Calculated properties

Q: What does r²SCAN+rVV10 give for the (111) RhPt2 surface (Cmcm)?
A: The WF is 5.16 eV.

Task: estimate the r2SCAN result for the (101) SrZn2Si2 surface (I4/mmm).
Answer: WF 2.51 eV